Calculated properties

Within HISS, an intact Si–O bond close to the SiO2/Ge(001) interface (1.8 Å into the amorphous SiO2 from interface 1, total charge 0, reaction: Si-O + H2 → Si-H + H-O) (remark: one path at one site in one model; may include a change elsewhere in the stack; not checked against measurements) is found to have an energy barrier from the initial state to the transition state of 2.52 eV, a reverse barrier of 1.42 eV and a reaction energy (negative = exothermic) of 1.10 eV.